First-principles data

Q: What does ωB97M-V//ωB97X-D3(BJ) give for the gas-phase dissociative ionization e⁻ + MoCpH(CO)3 → MoCpH(CO)2 + CO⁺ + 2 e⁻ (remark: not checked against measurements; a ground state's spin is unsure)?
A: The thermodynamic threshold energy at 0 K is 16.27 eV.

Q: What does r²SCAN+rVV10 give for a gain peak (mostly the Si-H stretch of SiH3 bonded to Si; the higher in wavenumber of 2 such) in the infrared difference spectrum (after less before, reacting groups only, field normal to the surface, 20 cm-1 line width) of the step Si2H6(g) → Si2H5* + H* (at neighbouring atoms of two dimers in one row (bare Si and bare Ge)) on clean Si(001)-(2×1) surface (2.4 nm² surface cell) (remark: the product may have lower forms)?
A: The harmonic frequency is 2221 1/cm.

Q: What does r²SCAN+rVV10 give for wurtzite Al0.75Sc0.25N with Y on 8.33% of the cation sites ((0001) film at -1% biaxial strain, one quasi-random Al32Sc12Y4N48 cell, single domain) (remark: this method missed its lab check)?
A: The effective thin-film piezoelectric coefficient d33,f (substrate-clamped, along the surface normal) is 8.72 pm/V.

Task: estimate the r²SCAN on r²SCAN+rVV10 geometries result for a C atom (in a molecule with no bond to the surface; bonded to 2 H, O and C) of intact adsorbed SiMe3(OEt) on SiO2(101) (α-cristobalite, single SiOH: 4.9 nm⁻²) (adsorption density 0.61 nm⁻²).
Answer: Bader effective charge of carbon in the ground state 0.52 e, Bader charge of C with the core hole (hole charge included) -0.59 e and extra electrons in the adsorbate's Bader volumes with the core hole relative to the ground state (overestimate of charge transfer) 0.05

Q: What does PBEsol on HSE06 geometries give for a complex of a vacancy on the Al sublattice and Al-site C (V_{Al}–C_{Al}) in alpha-aluminum oxide (charge +2, spin 2, about C1 symmetry, nucleus: O with 4 Al at 1.87 to 2.00 Å, 4.9 Å from the atom with the most spin) (remark: the ground state is unsure)?
A: The isotropic part of the ¹⁷O hyperfine tensor is -4.67 MHz, the ¹⁷O anisotropic hfi parameter (A∥ − a)/2 is -6.34 MHz, the ¹⁷O quadrupolar coupling constant CQ is 3.01 MHz and the spin density integrated over the atom's Voronoi cell is 0.160 electrons.

Task: estimate the r²SCAN with HSE06 band edges result for As-site Sn (Sn_{As}) in aluminum arsenide (remark: a charge may not be stable; this method missed its lab check).
Answer: transition level ε(+2/+1) measured from the VBM 0.03 eV and transition level ε(+2/+1) measured down from the CBM 2.06 eV

Task: estimate the ωB97M-V/SMD//B3LYP-D4 result for Ga–O bond cleavage in Ga(OH)2(H2O)-OGa(OH)2(H2O) (a cluster model of Ga2O3) by H2O2 in aqueous solution with the reagent's O–O bond left intact (extra explicit waters: 3, etchant: 1 M, path: new group binds to the metal first) (remark: this method missed its lab check; includes the metal's uptake of water; the metal may hold too few waters; forms with a further bridge, which can be much lower, were left out).
Answer: relative electronic energy of the product complex (separated reactants set to zero) -56.1 kJ/mol

Q: What does GGA-PBEsol give for N on O's site in a stack of amorphous HfO2 and amorphous SiO2 between TiN(001) electrodes with 1.7 more O per nm² (at interface 2 (electrode/amorphous SiO2), 2.1 Å from the electrode's outer plane, bonded to 1 Si and 1 Ti, 8.6×10¹³ per cm²) (remark: one site in one model; only its sign was checked against measurements)?
A: The electron barrier shift (positive for an increase in effective work function) is 0.10 eV.

Task: estimate the HSE06 + Boltzmann transport with a constant relaxation time result for CsCl-type YMg (r2SCAN-optimized geometry) (remark: the same calculation in r2SCAN missed its lab check on Hall coefficients for a constant mean free path; the mean Hall coefficient's sign depends on the scattering that is assumed).
Answer: ordinary Hall coefficient R0 in the weak-field limit at 295 K (negative for electron-like carriers) 0.659 ×10⁻¹⁰ m³/C

Q: What does RPBE on rescaled rev-vdW-DF2 geometries give for substitutional F at a site 5.4 Å below the Cu(100) surface (remark: the same calculation in rev-vdW-DF2 missed its lab check on pure metals)?
A: The formation energy of substitutional F on the Cu site relative to HF(g) − 1/2 H2(g) and Cu(s) is 2.10 eV.

Q: What does r²SCAN give for an O atom (neighbours Zn at 2.08 Å (which has 4 O), In at 2.16 Å (5 O), In at 2.17 Å (3 O), In at 2.28 Å (6 O); 3.81 Å from the defect) at an O vacancy holding one H (charge -1; as H on metal; the missing O was bonded to 2 In, 1 Ga and 1 Zn; nearest metals Zn at 1.8 Å, Ga at 1.9 Å, In at 2.0 Å, In at 2.6 Å and In at 3.8 Å) in amorphous InGaZnO4 of low density (5.24 g/cm³) (remark: not checked against measurements; a learned potential made the glass; it may ionize in a larger cell; metals trap two of the electrons, and in HSE06 such forms are almost never as stable as charge +1; without the cell's charged background, about 0.2 eV higher per unit of positive charge; with the core hole its sign may differ)?
A: The O 1s binding energy shift without final-state effects, relative to the O average in the defect-free film is -0.24 eV and the defect-induced initial-state shift in the O 1s binding energy of the same atom is -0.47 eV.

Task: estimate the r²SCAN with an RPA correction result for the I2-type BSF on (0001) in silicon carbide [P6_3mc, #186].
Answer: planar fault energy -45.3 mJ/m²

Q: What does r²SCAN+rVV10//rev-vdW-DF2 give for CH3CH2CH2CH on the Al-terminated (100) surface of RuAl (remark: the same calculation in rev-vdW-DF2 missed its lab check)?
A: The ΔEf [CH4(g)/H2(g) reference] is 3.43 eV.

Q: What does r²SCAN give for iridium [Fm-3m, #225] ((110) biaxial tension, equal in-plane strains, zero out-of-plane normal stress)?
A: The biaxial elastic modulus M at small strain is 809 GPa.

Task: estimate the r²SCAN result for aluminum substituted for silicon at the (131) twin boundary in C54-structured TiSi2 (Γ = 1/0.73 atoms/nm², orthorhombic axes labelled so that a < b < c) (remark: not checked against measurements).
Answer: ΔW_sep per solute atom (Rice-Wang), solute at the most stable site of either fracture surface, negative for embrittlement -0.19 eV, solute-induced change in work of separation, with the solute at its most stable site on either fracture surface -0.04 J/m2 and ΔE_seg,surf vs substitutional site in bulk TiSi2, most stable site on either fracture surface, negative if bound -0.40 eV

Q: What does transition-state theory on ωB97M-V//r²SCAN+rVV10 give for the reaction O-H* + Hf(NMe2)4 → O-Hf(NMe2)3* + HNMe2 (Hf(NMe2)4 = tetrakis(dimethylamido)hafnium) at a full inhibitor layer of butylphosphonic acid (bound by BuPO3H2 + OH* → PC4H10O3* + H2O; 3.3 per nm²) on amorphous HfO2 film surface with an areal OH density of 6.7/nm² (1.19 nm² supercell, gas pressure 10 Pa) (remark: not checked against measurements; from a constrained structure, not a true saddle; one patch of a glass that a learned potential made; with estimated vibrations)?
A: The log10 of the forward rate constant from the adsorbed state (s⁻¹) at 250 °C is -8.8.